tetragonal Ag2 F8 Rh1 Sr1 (I-4m2, No. 119), under an applied pressure of 2 GPa
functional: DFT (PBEsol)
density of states N(E) averaged over approximately E_F ± 0.4 eV: 0.403 states/eV per atom
near-E_F spin polarization: 68.66 %
largest local spin magnetic moment μ_spin: 0.768 μ_B

tetragonal Au8 Ni1 (I4/mmm, No. 139), under uniaxial strain of -2% in the [100] direction
functional: EAM (force field)
energy difference ΔE with respect to the unstrained lattice: 2.177 meV atom⁻¹
uniaxial normal stress (compression negative): -2.224 GPa

tetragonal Al2 Co1 Cu1 Ru1 (P4mm, No. 99), +1.8% shear deformation between [001] and [100]
functional: HSE03
calculated bandgap energy: 0.00 eV

tetragonal Fe5 Ga4 Mn1 (P4/mmm, No. 123)
functional: DFT (PBEsol)
net magnetization: 0.43 μB/atom

orthorhombic Nb1 Pt6 Zn1 (Amm2, No. 38)
functional: DFT (r2SCAN)
density of states N(E) averaged over approximately E_F ± 0.4 eV: 0.456 states/eV per atom
relative energy vs. P4/mmm ordering: 5.737 meV atom⁻¹

rhombohedral As4 In7 Sb3 (R3, No. 146)
functional: DFT (r2SCAN)
average volume per atom: 31.2 Å3/atom

rhombohedral Co1 Ir1 Si4 (R-3m, No. 166)
functional: MACE-MPA-0 (machine-learned potential)
Voigt–Reuss–Hill shear modulus: 39.69 GPa
Hill Young's modulus E_H: 110.8 GPa
elastic constant C11: 225.9 GPa
elastic constant C12: 141.7 GPa
elastic constant C13: 149.6 GPa
elastic constant C33: 271.4 GPa

rock-salt LuBi (Fm-3m, No. 225), under uniaxial strain of -1% in the [001] direction
functional: LDA+SOC
density of states N(E) averaged over approximately E_F ± 0.2 eV: 0.188 states/eV per atom
average Fermi velocity: 6.878 10⁵ m/s